Calculated properties

At the optB88-vdW//r2SCAN+rVV10 level, H2 adsorbed on a full inhibitor layer of acetic acid (bound by AcOH + OH* → C2H3O2* + H2O; 3.4 per nm²) on a-SiO₂ with an OH site density of 4.1 sites/nm² (1.45 nm² supercell) (remark: r2SCAN+rVV10 missed its lab check on layers' densities and losses; one patch of a glass that a learned potential made; the slab has a lower form) shows an adsorption energy for molecular (undissociated) adsorption, negative if favorable of -0.16 eV.